DFT results

orthorhombic Ru₄NiCu₃Al₈ (Amm2, #38), +1% biaxial strain in the (010) plane, other dimensions held by r²SCAN -> DOS within ~0.4 eV of E_F 0.323 states/eV per atom, ΔE vs. the undeformed cell 3.132 meV per atom, avg. in-plane stress (+ = tension) 3.897 GPa
orthorhombic Ti₆Nb₃FeRu₂ (Cmmm, #65) by HSE12s (remark: doubtful: a missing or small moment may come from starting with too little spin, or none) -> DOS within ~0.4 eV of E_F 0.664 states/eV per atom
trigonal SnSi₅CGe₅ (P3m1, #156) by r²SCAN -> DOS within ~0.4 eV of E_F 0.100 states/eV per atom
monoclinic Ti₃Co₂Ni (C2/c, #15) by r²SCAN -> DOS within ~0.4 eV of E_F 0.619 states/eV per atom